Q: What does DFT (r2SCAN) give for neutral interstitial H in NaLaRuH$_6$ (space group F$\bar{4}$3m) (supercell size: 72 atoms)?
A: The computed widest band gap in the vicinity of the Fermi level is 2.498 eV and the computed E$_{gap}$ (HOMO-LUMO) is 0.000 eV.

Task: estimate the r²SCAN+D3(BJ) result for the (11-20) surface of δ-Pd2Al3 (space group P-3m1) (8.4 Å film) (remark: doubtful: the k-mesh, or the interpolation on it, may be too coarse).
Answer: electronic density of states near the Fermi level (within about 0.2 eV) 0.359 states/eV per atom

Task: estimate the WC result for a (311) film of PtAl2 (about 7 Å thick, with Ni for the outermost Al).
Answer: work function Φ 4.03 eV

Q: What does hybrid DFT (HSE06) give for AlGeO$_3$ (space group P$\bar{3}$1m)?
A: The enthalpy of formation is -2.35 eV atom⁻¹.

Task: estimate the optB88-vdW result for the Y$_8$C$_4$Bi (110) surface (space group C2/m) (6.9 Å thick) (remark: doubtful: it includes the strain energy of another functional's geometry).
Answer: specific surface energy 1.42 J/m²

Q: What does TASK give for a neutral Te-site vacancy (site 4 of 7) in ScGeSb$_3$Te$_7$ (space group P3m1) (supercell size: 36 atoms)?
A: The computed widest band gap in the vicinity of the Fermi level is 0.651 eV and the computed E$_{gap}$ (HOMO-LUMO) is 0.651 eV.

Task: estimate the BLYP+D3 result for Se-site Sb (next to 1 Cd, 1 Mg and 2 Zn) in MgCdZn$_2$Se$_4$ (space group Cm) (1 in every 16 substituted).
Answer: total magnetization of the cell 1 μ_B and max. atomic spin moment m$_s$ 0.503 μ_B

Task: estimate the DFT (PBEsol) result for the V$_3$W (001) surface (space group Cmcm) (8.5 Å thick).
Answer: work function Φ 4.86 eV

Task: estimate the DFT (PBEsol) result for Ti$_2$Ni (space group I4/mcm).
Answer: electronic density of states near the Fermi level (within about 0.4 eV) 1.507 states/eV per atom

Q: What does DFT (PBEsol) give for Si-site Pd (site 2 of 2) in silicon diselenide (space group P2$_1$/c) (1 in every 8 substituted) (remark: doubtful)?
A: The total magnetization of the cell is 0.123 μ_B and the max. atomic spin moment m$_s$ is 0.070 μ_B.

Task: estimate the GW (G0W0 from r²SCAN) result for P-site vanadium (site 1 of 5) in beryllium diphosphide (space group C2/c) (1 in every 16 substituted).
Answer: computed widest band gap in the vicinity of the Fermi level 0.359 eV and computed E$_{gap}$ (HOMO-LUMO) 0.359 eV

Task: estimate the DFT (PBEsol) result for the Co$_2$NiGa$_3$ (10$\bar{1}$0) surface (space group P$\bar{3}$m1) (7.0 Å thick).
Answer: average distance from each atom to its closest neighbor 2.364 Å, slab thickness between the outermost nuclei 5.858 Å and separation of the closest pair of atoms 2.307 Å

Task: estimate the HLE17 result for the (010) surface of BeZnSe2 (space group Pmn21) (7.6 Å film).
Answer: computed minimum direct band gap 3.418 eV

Task: estimate the hybrid DFT (HSE06) result for neutral interstitial Au in Ni$_6$AuAg$_3$In$_2$ (space group P3m1) (supercell size: 36 atoms).
Answer: electronic density of states near the Fermi level (within about 0.4 eV) 0.473 states/eV per atom

Task: estimate the r²SCAN+SOC result for a neutral Cu vacancy (site 2 of 2) in Cu2GeSe3 (space group P31m) (36-atom cell).
Answer: electronic density of states near the Fermi level (within about 0.4 eV) 0.405 states/eV per atom

Task: estimate the hybrid DFT (HSE06) result for the GdCuO$_2$ (11$\bar{2}$0) surface (space group R$\bar{3}$m) (5.4 Å thick).
Answer: magnetization M 1.75 μB per atom

Task: estimate the r²SCAN-L result for Ca$_2$CuN$_2$ (space group I4/mmm).
Answer: electronic density of states near the Fermi level (within about 0.4 eV) 0.618 states/eV per atom

Q: What does revTPSS give for a neutral P-on-Al antisite (site 3 of 6) in Al3PAs2 (space group Pm) (48-atom cell, from the pure elements) (remark: doubtful: it includes the strain energy of another functional's geometry)?
A: The defect formation enthalpy ΔH$_f$ is 2.88 eV.

Task: estimate the DFT (PBEsol) result for zinc-blende ZnS (space group F-43m).
Answer: computed widest band gap in the vicinity of the Fermi level 2.075 eV and computed E$_{gap}$ (HOMO-LUMO) 2.075 eV
Experiment gives ZnS (F-43m) a band gap of 3.6 eV (sphalerite).

Task: estimate the r²SCAN+SOC result for Ta9Re2Si16 (space group P1) (far pair).
Answer: electronic density of states near the Fermi level (within about 0.4 eV) 0.356 states/eV per atom

Task: estimate the DFT-LDA result for the monoclinic manganese metagermanate (001) surface (7.7 Å thick) (remark: not the ground state).
Answer: ionization potential 5.02 eV

Q: What does DFT (PBEsol) give for neutral antisite Al on the In sublattice in InAl$_3$AsSb$_3$ (space group Amm2) (32-atom supercell, elemental reference states)?
A: The defect formation enthalpy ΔH$_f$ is -0.17 eV.

Task: estimate the SevenNet-0 (machine-learned potential) result for Cu-site Mn in IrRhCuSi (space group F$\bar{4}$3m) (1 in every 8 substituted).
Answer: substitution energy -0.23 eV

Q: What does DFT (PBEsol) give for the (11-20) surface of In3AlO6 (space group P-6m2) (3.4 Å film)?
A: The E$_{vac}$ − E$_{CBM}$ is 4.93 eV.

Task: estimate the DFT (r2SCAN) result for the IrCoCuAl (110) surface (space group F$\bar{4}$3m) (8.2 Å thick).
Answer: magnetization M 0.46 μB per atom

Q: What does PET-OMAD-S (machine-learned potential) give for the LaCO (010) surface (space group C2/m) (7.9 Å thick)?
A: The specific surface energy is 0.65 J/m².

Q: What does DFT (r2SCAN) give for Fe$_5$Co$_6$Ge (space group Immm)?
A: The electronic density of states near the Fermi level (within about 0.4 eV) is 0.371 states/eV per atom, the spin polarisation near the Fermi level is -24.14 % and the max. atomic spin moment m$_s$ is 3.150 μ_B.

Task: estimate the MACE-MPA-0 (machine-learned potential) result for a neutral Cu-site vacancy (site 4 of 4) in Pt$_2$NiCu$_5$ (space group Pmmm) (32-atom supercell, elemental reference states).
Answer: defect formation enthalpy ΔH$_f$ 1.26 eV

Task: estimate the DFT-LDA result for TiIrSi (space group Pnma) (remark: doubtful: the average over energy may be far from the value at the Fermi level itself, and can even change the other way).
Answer: electronic density of states near the Fermi level (within about 0.4 eV) 0.652 states/eV per atom

Task: estimate the PBEsol+D3 result for Ag substituting for Cu in Cu2CdSnTe4 (space group I-42m) (1 in 8) (remark: doubtful: it includes the strain energy of another functional's geometry).
Answer: substitution energy 0.10 eV

Task: estimate the hybrid DFT (HSE06) result for the RaGaAs (11$\bar{2}$0) surface (space group P3m1) (10.9 Å thick).
Answer: ionization potential 3.16 eV

Task: estimate the HISS result for a two-dimensional (2D) nanosheet of Nb$_2$Sn$_3$S$_7$Se$_3$ (space group Cm) (number of layers: 1) (remark: doubtful: this k-mesh is coarse for a metal).
Answer: ionization potential 5.97 eV